Computed values

Task: estimate the ωB97M-V//r²SCAN+rVV10 result for (benzene)(1,3-cyclohexadiene)ruthenium adsorbed on a-SiO₂ (4.1 OH/nm²) (supercell area of 1.45 nm²) (remark: not checked against measurements; one patch of a glass that a learned potential made; the slab has a lower form).
Answer: molecular ΔE_ads (negative for binding) -1.16 eV